Simulation summary

BeCu₂GeSeS₃ (Cm) was studied in r²SCAN, where its CBM effective mass equals 0.36 m_0. Within WC, BAl₂P₂As (P3m1) (remark: doubtful) is found to have a CBM effective mass of 0.20 m_0.